Calculations on Al2As2KORb (P-1, No. 2) with GGA-PBEsol yield a volume of 23 Å³ per atom.